r²SCAN predicts that La$_{6}$NiGa$_{2}$ (space group P-62m, no. 189) has a unscreened plasma energy of free electrons of 2.56 eV, a least unscreened plasma energy over polarisations of 1.98 eV, a lowest plasmon of 11.75 eV, a plasmonic quality −ε1/ε2 at 633 nm of 0.50, a sunlight absorbed by an opaque piece of 32 % and a daylight through a 10 nm film of 23 %.
r²SCAN predicts that NbAu$_{8}$Al$_{2}$ (space group C2/m, no. 12) has a unscreened plasma energy of free electrons of 4.44 eV, a least unscreened plasma energy over polarisations of 3.65 eV, a plasmonic quality −ε1/ε2 at 633 nm of 0.34, a sunlight absorbed by an opaque piece of 33 %, a daylight through a 10 nm film of 20 % and a width of hyperbolic range of 0.00 eV.
r²SCAN gives La$_{8}$Zn$_{2}$Al (space group C2/m, no. 12) a unscreened plasma energy of free electrons of 2.34 eV, a least unscreened plasma energy over polarisations of 2.04 eV, a lowest plasmon of 10.93 eV, a plasmonic quality −ε1/ε2 at 633 nm of 0.46, a sunlight absorbed by an opaque piece of 32 % and a daylight through a 10 nm film of 19 %.
r²SCAN predicts that Mg$_{5}$NiAu$_{4}$ (space group P4/mmm, no. 123) has a unscreened plasma energy of free electrons of 7.36 eV, a least unscreened plasma energy over polarisations of 6.44 eV, a plasmonic quality −ε1/ε2 at 633 nm of 1.4, a sunlight absorbed by an opaque piece of 18 %, a daylight through a 10 nm film of 22 % and a width of hyperbolic range of 0.00 eV.
r²SCAN predicts that Sr$_{3}$AgAl$_{3}$Ge$_{2}$ (space group P-62m, no. 189) has a unscreened plasma energy of free electrons of 2.72 eV, a least unscreened plasma energy over polarisations of 2.60 eV, a lowest plasmon of 12.63 eV, a sunlight absorbed by an opaque piece of 44 %, a daylight through a 10 nm film of 20 % and a width of hyperbolic range of 0.00 eV.
r²SCAN predicts that LaY$_{4}$Pd$_{5}$ (space group P4/mmm, no. 123) has a unscreened plasma energy of free electrons of 5.19 eV, a least unscreened plasma energy over polarisations of 4.02 eV, a lowest plasmon of 11.12 eV, a plasmonic quality −ε1/ε2 at 633 nm of 0.44, a sunlight absorbed by an opaque piece of 40 % and a daylight through a 10 nm film of 43 %.
r²SCAN gives Hf$_{3}$CN$_{2}$ (space group Immm, no. 71) a unscreened plasma energy of free electrons of 7.19 eV, a least unscreened plasma energy over polarisations of 6.24 eV, a lowest plasmon of 18.95 eV, a plasmonic quality −ε1/ε2 at 633 nm of 3.3, a sunlight absorbed by an opaque piece of 26 % and a daylight through a 10 nm film of 72 %.
r²SCAN predicts that Hf$_{2}$Pt$_{9}$In (space group P4/mmm, no. 123) has a unscreened plasma energy of free electrons of 2.86 eV, a least unscreened plasma energy over polarisations of 2.54 eV, a lowest plasmon of 20.97 eV, a sunlight absorbed by an opaque piece of 43 %, a daylight through a 10 nm film of 11 % and a width of hyperbolic range of 0.00 eV.
r²SCAN predicts that tetragonal Y2ZrInO (yttrium zirconium indium oxide) (space group P4/mmm) has a unscreened plasma energy of free electrons of 3.21 eV, a lowest plasmon of 9.04 eV, a plasmonic quality −ε1/ε2 at 633 nm of 0.07, a sunlight absorbed by an opaque piece of 45 %, a daylight through a 10 nm film of 24 % and a width of hyperbolic range of 0.00 eV.
r²SCAN+rVV10 gives C10H4AgN2S8 (space group Pnnm) a unscreened plasma energy of free electrons of 0.81 eV, a least unscreened plasma energy over polarisations of 0.11 eV, a lowest plasmon of 0.65 eV, an interband onset of 1.04 eV, a width of clear window above plasmon of 0.39 eV and a sunlight absorbed by an opaque piece of 82 %.
r²SCAN gives BaPd2Sb2 (space group P4/nmm) a unscreened plasma energy of free electrons of 4.07 eV, a least unscreened plasma energy over polarisations of 1.75 eV, a plasmonic quality −ε1/ε2 at 633 nm of 0.66, a sunlight absorbed by an opaque piece of 42 %, a daylight through a 10 nm film of 58 % and a mean interband ε2 from 800 to 2500 nm of 28.
r²SCAN gives La$_{3}$Au$_{2}$N (space group Cmcm, no. 63) a unscreened plasma energy of free electrons of 2.60 eV, a least unscreened plasma energy over polarisations of 1.46 eV, a lowest plasmon of 11.64 eV, a plasmonic quality −ε1/ε2 at 633 nm of 0.42, a sunlight absorbed by an opaque piece of 47 % and a daylight through a 10 nm film of 52 %.
r²SCAN predicts that Pd$_{5}$Ag$_{2}$Sb (space group I4/mmm, no. 139) has a unscreened plasma energy of free electrons of 4.53 eV, a least unscreened plasma energy over polarisations of 4.30 eV, a plasmonic quality −ε1/ε2 at 633 nm of 0.42, a sunlight absorbed by an opaque piece of 35 %, a daylight through a 10 nm film of 24 % and a width of hyperbolic range of 0.00 eV.
r²SCAN predicts that La$_{3}$Ir$_{2}$Pd$_{2}$Ge$_{4}$ (space group Immm, no. 71) has a unscreened plasma energy of free electrons of 2.78 eV, a least unscreened plasma energy over polarisations of 2.29 eV, a lowest plasmon of 13.12 eV, a sunlight absorbed by an opaque piece of 51 %, a daylight through a 10 nm film of 35 % and a width of hyperbolic range of 0.00 eV.
r²SCAN gives ZrGa$_{2}$ (space group I4$_{1}$/amd, no. 141) a unscreened plasma energy of free electrons of 3.96 eV, a least unscreened plasma energy over polarisations of 3.40 eV, a lowest plasmon of 15.29 eV, a sunlight absorbed by an opaque piece of 42 %, a daylight through a 10 nm film of 18 % and a width of hyperbolic range of 0.00 eV.
r²SCAN gives YCoGe$_{2}$ (space group Immm, no. 71) a unscreened plasma energy of free electrons of 2.84 eV, a least unscreened plasma energy over polarisations of 1.65 eV, a lowest plasmon of 16.97 eV, a sunlight absorbed by an opaque piece of 50 %, a daylight through a 10 nm film of 26 % and a width of hyperbolic range of 0.00 eV.